Calculated properties

transition-state theory on optB88-vdW//r²SCAN+rVV10 run on SiOCH, modeled as methylated amorphous SiO2 with 2.8 Si-CH3 and 1.4 OH per nm², reaction O-H* + Ru(PhEt)(Et-chd) → O-Ru(Et-chd)(PhEt·H)* (Ru(PhEt)(Et-chd) = (1-ethyl-1,4-cyclohexadiene)(ethylbenzene)ruthenium), 10 Pa gas pressure, 1.45 nm² cell (remark: r2SCAN+rVV10 missed its lab check on sticking probabilities; a lower path may exist; one patch of a glass that a learned potential made; the product can fall back, so it assumes a further step that takes 1 s; the slab may have a lower form; with estimated vibrations) finished: log10 of the net rate per site in s⁻¹, ignoring competing reactions (150 °C) = -9.8, log10 of the net rate per site in s⁻¹, ignoring competing reactions (250 °C) = -11.0, log10 of the net rate per site in s⁻¹, ignoring competing reactions (350 °C) = -11.8, log10 of the net rate per site in s⁻¹, ignoring competing reactions (450 °C) = -12.4
transition-state theory on optB88-vdW//r²SCAN+rVV10 run on amorphous Al2O3 with 7.2 OH per 100 Å² of surface, reaction [C4H10O3P]* + Mo(cht)(CO)3 → [C4H10O3P]Mo(cht)(CO)2* + CO (Mo(cht)(CO)3 = tricarbonyl(cycloheptatriene)molybdenum) at a full inhibitor layer of butylphosphonic acid (bound by BuPO3H2 + OH* → PC4H10O3* + H2O; 5.4 per nm²), less one molecule per cell,, 10 Pa gas pressure, 1.11 nm² cell (remark: not checked against measurements; an unconfirmed saddle; one patch of a glass that a learned potential made; the reference layer relaxed to a lower form; the separated products may be too high; the slab has a lower form; with estimated vibrations) finished: log10 of the net rate per site in s⁻¹, ignoring competing reactions (150 °C) = -18.7, log10 of the net rate per site in s⁻¹, ignoring competing reactions (250 °C) = -15.2, log10 of the net rate per site in s⁻¹, ignoring competing reactions (350 °C) = -12.9
transition-state theory on rev-vdW-DF2//r²SCAN+rVV10 run on bare ruthenium(10-10), reaction BuSH → SBu* + H* (by S-H scission; BuSH = butanethiol), 10 Pa gas pressure, 0.92 nm² cell (remark: this method missed its lab check on sticking probabilities; an upper limit; its electronic state is in doubt; no saddle was found; r2SCAN+rVV10's magnetism here may be an artefact) finished: log10 of the net rate per site in s⁻¹, ignoring competing reactions (150 °C) = 4.4, log10 of the net rate per site in s⁻¹, ignoring competing reactions (250 °C) = 4.4, log10 of the net rate per site in s⁻¹, ignoring competing reactions (350 °C) = 4.3, log10 of the net rate per site in s⁻¹, ignoring competing reactions (450 °C) = 4.3
transition-state theory on r²SCAN+rVV10 run on TiN (100), bare, reaction WF6 → WF5* + F* at a full inhibitor layer of aniline (bound by aniline → C6H6N* + ½ H2; 4.5 per nm²), less one molecule per cell,, 10 Pa gas pressure, 1.78 nm² cell (remark: not checked against measurements; from a constrained structure, not a true saddle; the adsorbed precursor is ionized, so this holds only at about one per cell; the rate leaves out the wait in a deeper state, so may be far too fast; the top may be a constrained point on the way into the layer; with estimated vibrations) finished: log10 of the net rate per site in s⁻¹, ignoring competing reactions (250 °C) = 3.8, log10 of the net rate per site in s⁻¹, ignoring competing reactions (400 °C) = 3.1, log10 of the net rate per site in s⁻¹, ignoring competing reactions (550 °C) = 2.7
transition-state theory on optB88-vdW//r²SCAN+rVV10 run on bare C54 TiSi2(001) surface, reaction Ru(tmm)(CO)3 → Ru(tmm)(CO)2* + CO* (Ru(tmm)(CO)3 = tricarbonyl(trimethylenemethane)ruthenium) at a full inhibitor layer of acetic acid (bound by AcOH → C2H3O2* + H*; 3.2 per nm²), less one molecule per cell,, 10 Pa gas pressure, 1.57 nm² cell (remark: not checked against measurements; a spectator ligand has slipped on or left its metal; from a constrained structure, not a true saddle; its electronic state is in doubt; the product can fall back, so it assumes a further step that takes 1 s; the slab has a lower form; with estimated vibrations) finished: log10 of the net rate per site in s⁻¹, ignoring competing reactions (150 °C) = -11.3, log10 of the net rate per site in s⁻¹, ignoring competing reactions (250 °C) = -12.1, log10 of the net rate per site in s⁻¹, ignoring competing reactions (350 °C) = -12.6
transition-state theory on optB88-vdW//r²SCAN+rVV10 run on amorphous Si2N2O with surface coverages of 1.7 nm⁻² for NH2, 3.4 nm⁻² for OH and 3.4 nm⁻² for NH, reaction O-H* + Hf(NEtMe)4 → O-Hf(NEtMe)3* + HNEtMe (Hf(NEtMe)4 = tetrakis(ethylmethylamido)hafnium), 10 Pa gas pressure, 1.18 nm² cell (remark: r2SCAN+rVV10 missed its lab check on sticking probabilities; an upper limit; crowded by its periodic images; its edge-sharing tetrahedra may be unusually reactive; no saddle was found; one patch of a glass that a learned potential made; the slab has a lower form) finished: log10 of the net rate per site in s⁻¹, ignoring competing reactions (150 °C) = 4.1, log10 of the net rate per site in s⁻¹, ignoring competing reactions (250 °C) = 4.1, log10 of the net rate per site in s⁻¹, ignoring competing reactions (350 °C) = 4.0, log10 of the net rate per site in s⁻¹, ignoring competing reactions (450 °C) = 4.0
transition-state theory on rev-vdW-DF2//r²SCAN+rVV10 run on bare copper(111), reaction AlEt3 → AlEt2* + Et* (AlEt3 = triethylaluminium), 10 Pa gas pressure, 0.88 nm² cell (remark: this method missed its lab check on sticking probabilities; crowded by its periodic images; the product can fall back, so it assumes a further step that takes 1 s) finished: log10 of the net rate per site in s⁻¹, ignoring competing reactions (150 °C) = -1.9, log10 of the net rate per site in s⁻¹, ignoring competing reactions (250 °C) = -4.1, log10 of the net rate per site in s⁻¹, ignoring competing reactions (350 °C) = -5.6, log10 of the net rate per site in s⁻¹, ignoring competing reactions (450 °C) = -6.6
transition-state theory on r²SCAN+rVV10 run on amorphous HfO2 with 6.7 OH per 100 Å² of surface, reaction OH* + tBuCOOH → O2CtBu* + H2O (tBuCOOH = pivalic acid), 10 Pa gas pressure, 1.19 nm² cell (remark: this method missed its lab check on sticking probabilities; an upper limit; no saddle was found; one patch of a glass that a learned potential made; other bonds change too; with estimated vibrations) finished: log10 of the net rate per site in s⁻¹, ignoring competing reactions (150 °C) = 4.4, log10 of the net rate per site in s⁻¹, ignoring competing reactions (250 °C) = 4.4, log10 of the net rate per site in s⁻¹, ignoring competing reactions (350 °C) = 4.3, log10 of the net rate per site in s⁻¹, ignoring competing reactions (450 °C) = 4.3
transition-state theory on rev-vdW-DF2//r²SCAN+rVV10 run on bare tungsten(110), reaction MeSH → CH3S* + H* (by C-H scission; MeSH = methanethiol), 10 Pa gas pressure, 1.13 nm² cell (remark: this method missed its lab check on sticking probabilities; assumes that the H is carried off; with estimated vibrations) finished: log10 of the net rate per site in s⁻¹, ignoring competing reactions (150 °C) = 4.5, log10 of the net rate per site in s⁻¹, ignoring competing reactions (250 °C) = 4.5, log10 of the net rate per site in s⁻¹, ignoring competing reactions (350 °C) = 4.5, log10 of the net rate per site in s⁻¹, ignoring competing reactions (450 °C) = 4.4
transition-state theory on r²SCAN+rVV10 run on amorphous TiO2 with 4.1 OH per 100 Å² of surface, reaction MoO2Cl2 → MoO2Cl* + Cl*, 10 Pa gas pressure, 1.46 nm² cell (remark: this method missed its lab check on sticking probabilities; one patch of a glass that a learned potential made; the product can fall back, so it assumes a further step that takes 1 s; with estimated vibrations) finished: log10 of the net rate per site in s⁻¹, ignoring competing reactions (150 °C) = -1.1, log10 of the net rate per site in s⁻¹, ignoring competing reactions (250 °C) = -2.9, log10 of the net rate per site in s⁻¹, ignoring competing reactions (350 °C) = -4.7, log10 of the net rate per site in s⁻¹, ignoring competing reactions (450 °C) = -5.9
transition-state theory on HSE06-D3(BJ)//r²SCAN+rVV10 run on a-Si3N4 with 4.3 NH2/nm² and 4.3 NH/nm², reaction N-H* + HfCl4 → N-HfCl3* + HCl at a full inhibitor layer of trichloro(propyl)silane (bound by Si(nPr)Cl3 + H* → SiC3H7Cl2* + HCl; 2.6 per nm²), 10 Pa gas pressure, 1.16 nm² cell (remark: not checked against measurements; an unconfirmed saddle; its edge-sharing tetrahedra may be unusually reactive; one patch of a glass that a learned potential made; the slab has a lower form; with estimated vibrations) finished: log10 of the net rate per site in s⁻¹, ignoring competing reactions (150 °C) = -15.7, log10 of the net rate per site in s⁻¹, ignoring competing reactions (250 °C) = -13.0, log10 of the net rate per site in s⁻¹, ignoring competing reactions (350 °C) = -11.2
transition-state theory on optB88-vdW//r²SCAN+rVV10 run on hydroxylated (-111) surface of monoclinic ZrO2, with 4.5 bridging OH groups per nm², reaction [C2H5O]* + HfCl4 → Cl* + [C2H5O]HfCl3 at a full inhibitor layer of ethanol (bound by EtOH + OH* → C2H5O* + H2O; 4.5 per nm²), less one molecule per cell,, 10 Pa gas pressure, 1.33 nm² cell (remark: not checked against measurements; no saddle was found; the products lie above the transition state; with estimated vibrations) finished: log10 of the net rate per site in s⁻¹, ignoring competing reactions (150 °C) = -9.6, log10 of the net rate per site in s⁻¹, ignoring competing reactions (250 °C) = -4.1, log10 of the net rate per site in s⁻¹, ignoring competing reactions (350 °C) = -0.4